Simulation summary

adsorbate-free Mo(110), reaction SiMe3* → SiMe2* + Me* (further dissociation; following SiMe3(NMe2) → SiMe3* + NMe2*; the grafted Si is bonded to three Mo of the surface), in-plane supercell area 1.12 nm² | r2SCAN+rVV10 | Bader charge of the reacting Si atom at the transition state 1.47 e | Bader charge of the reacting C atom at the transition state -0.57 e
low-density a-InGaZnO₄ (ρ = 4.75 g/cm³), O atom (bonded to 2 In and 2 Zn at 1.97 to 2.23 Å), no defects, quench #2 | LAK on r2SCAN geometries (remark: such values missed their lab check; a learned potential made the glass) | quadrupole coupling C_Q of ¹⁷O 3.84 MHz
a-InZnO_x (In:Zn = 1:2) | DFT-HSE06 (remark: a learned potential made the glass; not checked against measurements) | mean electron effective mass 0.230 m_e
gas-phase dissociative ionization e⁻ + GeH2Me → GeH2 + CH3⁺ + 2 e⁻ | B2GP-PLYP-D3(BJ)//ωB97X-D3(BJ) (remark: not checked against measurements) | thermochemical threshold energy at 0 K 11.93 eV
gaseous RhCp(CO)(PF3), name: carbonyl(cyclopentadienyl)(trifluorophosphine)rhodium | B2GP-PLYP-D3(BJ)//ωB97X-D3(BJ) (remark: not checked against measurements) | vertical ionization energy 7.82 eV | adiabatic ionization energy 7.56 eV | adiabatic electron affinity 0.77 eV | anion vertical detachment energy 1.65 eV
gaseous ZrCl4(NMe3), name: tetrachloro(trimethylamine)zirconium | ωB97M-V//ωB97X-D3(BJ) | N 2p share of the orbital emptied by vertical ionization 49 % | Cl 3p share of the orbital emptied by vertical ionization 22 % | H 1s share of the orbital emptied by vertical ionization 16 % | C 2p share of the orbital emptied by vertical ionization 7 % | root-mean-square radius of the orbital emptied by vertical ionization 2.3 Å
the gas-phase dissociation C6F14 → CF3CF2CF2CF2CF2CF2 + F, parent molecule: perfluorohexane | ωB97M-V//ωB97X-D3(BJ) (remark: not checked against measurements) | bond dissociation energy at 0 K 5.31 eV
the reaction Ir(Me-amd)(CO)2* → Ir(Me-amd)(CO)* + CO* on Ir(111), Me-amd: N,N'-dimethylacetamidinate | optB88-vdW//rev-vdW-DF2 (remark: this method puts whole depositions too far uphill) | reaction energy (each species adsorbed separately) -0.37 eV
isolated Ne⁰–Xe⁰ atom pair, vs. E_cm, classical scattering on the repulsive part of V(r), lowest state found | scalar-relativistic MP2 (remark: the same calculation in r2SCAN missed its lab check on noble gases' repulsion below 80 eV; less sure, as one determinant describes the pair poorly) | momentum-transfer cross section (at 3000 eV) 0.495 Å²
gas-phase reaction Mo(O)Et4 → Mo(O)Et3 + Et | CCSD(T)//PBE0-D3(BJ) | bond dissociation enthalpy at 298 K 151.7 kJ/mol
gas-phase WCl₅·Si(O)(OSiH₃)₂ reactant adduct prior to conversion into W(OSiCl(OSiH₃)₂)Cl₄, doublet; second reactant: a molecular model of a silanone, which is an Si=O; surface modeled: silica | PW6B95-D3(BJ)//ωB97X-D3(BJ) (remark: not checked against measurements; strong spin-orbit coupling is left out) | enthalpy at 298 K relative to the separated reactants -67.9 kJ/mol
monoclinic ZrO₂, point defect Sn(Zr), charge +1, spin 1/2, about C1 symmetry, nucleus: Sn with 7 O at 2.03 to 2.41 Å, part of the defect, 2.17 Å from the atom with the most spin | r2SCAN on HSE06 geometries | net spin on the atom (in its Voronoi cell) -0.006 electrons